RuIr3Si2 (space group Pmc21)
functional: mBEEF
density of states within about 0.4 eV of the Fermi level: 0.486 states/eV per atom

GeSi₁₃ (space group Cm)
functional: DFT (PBEsol)
energy of formation: 0.00 eV per atom

V5Al2C3 (space group R-3m), neutral C vacancy (site 1 of 2), 40-atom cell, from the pure elements
functional: DFT (r2SCAN)
defect formation energy: 2.70 eV

Mo₁₃Ta₃ (space group Amm2), substitutional Hf impurity at the Ta site (site 1 of 2), 1/6 substitution
functional: hybrid DFT (HSE06)
substitution energy: 0.58 eV

Ba2AuP (space group R-3m), (11-20) surface, 18.5 Å film
functional: mBEEF
electron affinity: 2.58 eV

CuGeO₃ (space group P2₁/c), (010) slab, t_film = 13.5 Å
functional: r2SCAN+D3(BJ)
surface energy: 1.57 J/m²

Pb₆Se₅ (space group C2/m), (010) slab, t_film = 6.3 Å
functional: DFT (r2SCAN)
mean distance to the nearest neighbour: 2.984 Å
distance between the film's outermost nuclei: 4.200 Å
shortest distance between two atoms: 2.945 Å

BaMgS2 (space group Pmmn), (010) surface, 12.5 Å film
functional: DFT (PBEsol)
ionization potential: 4.59 eV

ZnRh₃Hf₄ (space group I4/mmm)
functional: vdW-DF3-opt2
density of states within about 0.2 eV of the Fermi level: 0.663 states/eV per atom

ordered Cd₀.₅Hg₀.₂₅Zn₀.₂₅Te (space group Pmm2), neutral Zn vacancy defect, 32-atom supercell
functional: hybrid DFT (HSE06)
calculated widest gap near the Fermi level: 1.109 eV

HgCr2Se4 (space group I41/amd), Ag substituting for Hg, 1 in 4
functional: DFT (PBEsol)
density of states within about 0.4 eV of the Fermi level: 0.273 states/eV per atom
spin polarisation near the Fermi level: 72.45 %
net spin moment of the cell: 23.03 μB
largest spin moment on one atom: 2.880 μB

Pt₄Ru₅ (space group I4/mmm), (100) slab, t_film = 8.1 Å
functional: DFT (PBEsol)
density of states within about 0.2 eV of the Fermi level: 1.196 states/eV per atom

ordered Sr₀.₇Ca₀.₃ (space group P1̄), (100) slab, t_film = 11.1 Å
functional: DFT (r2SCAN)
surface energy: 0.46 J/m²

Al₉NbTa₂ (space group I4/mmm), substitutional Si impurity at the Al site (site 4 of 4), 1/36 substitution
functional: r2SCAN+rVV10
remark: doubtful: it includes the strain energy of another functional's geometry
substitution energy: 0.46 eV

Ti₄N (space group Cmmm)
functional: hybrid DFT (HSE06)
remark: doubtful: it includes the strain energy of another functional's geometry
energy of formation: -0.85 eV per atom

La4Cu3Bi8 (space group P-4m2), neutral Cu vacancy (site 2 of 3), 30-atom cell
functional: N12
density of states within about 0.4 eV of the Fermi level: 0.506 states/eV per atom

IrCr₅ (space group P4/mmm)
functional: DFT (PBEsol)
density of states within about 0.4 eV of the Fermi level: 1.109 states/eV per atom
largest spin moment on one atom: 0.000 μB

Rb2Zn2OS2 (space group C2/m), neutral Zn vacancy, 28-atom cell
functional: r2SCAN+D3(BJ)
net spin moment of the cell: 1.96 μB
largest spin moment on one atom: 0.715 μB

YKO₂ (space group P6₃/mmc)
functional: N12-SX
calculated band gap: 5.84 eV

Y3Co2Sn3 (space group C2/m), (010) surface, 10.8 Å film
functional: DFT (r2SCAN)
density of states within about 0.2 eV of the Fermi level: 0.856 states/eV per atom

Cd₆S₂Se₃Te (space group P31m), neutral Cd vacancy defect (next to 2 S, 1 Se and 1 Te), 36-atom supercell
functional: BLYP+D3
remark: doubtful: the moment doesn't fit the electron count, so bands are partly filled on this k-mesh
net spin moment of the cell: 1.242 μB
largest spin moment on one atom: 0.464 μB

Mo₇Nb (space group R3̄m)
functional: DFT (r2SCAN)
lattice constant a: 8.952 Å
lattice constant c: 10.98 Å

Cu2CoIrS4 (space group Pm)
functional: DFT (LDA)
hole mass (harmonic mean over directions): 0.982 m_e

Al₉PtMo₂ (space group R3), neutral Mo vacancy defect (next to 12 Al), 48-atom supercell
functional: hybrid DFT (HSE06)
density of states within about 0.4 eV of the Fermi level: 0.355 states/eV per atom